Compound, Symmetry, Case, Theory, Result
ordered InP0.5Sb0.5, Cm, -, MS2, DOS within ~0.2 eV of EF 0.411 states/eV per atom
YPd3Ge, P4mm, +2% (001) biaxial strain, DFT (PBEsol), DOS within ~0.2 eV of EF 0.550 states/eV per atom; E(ε) − E(0) 5.772 meV atom⁻¹; mean in-plane stress σ∥ (positive = tensile) 2.416 GPa
Ti3Co3GeSi2, P-62m, -, rVV10, DOS within ~0.2 eV of EF 0.782 states/eV per atom
Ta2WMo2, Fmmm, "[001] axis strained by +1.6%, remaining dimensions unchanged", SCAN, DOS within ~0.2 eV of EF 0.539 states/eV per atom
TiGe, P4/nmm, -, revPBE, DOS within ~0.2 eV of EF 0.651 states/eV per atom
NbTaN2, P-6m2, -, DFT (PBEsol), DOS within ~0.2 eV of EF 0.083 states/eV per atom
HfTiN2, Pmmn, "+3% biaxial strain in the (001) plane, other dimensions held", DFT (PBE), DOS within ~0.2 eV of EF 0.395 states/eV per atom
ordered TiSe0.5S0.5, P-6m2, -, r2SCAN meta-GGA, DOS within ~0.2 eV of EF 0.598 states/eV per atom; ⟨vF⟩ 2.370 10⁵ m/s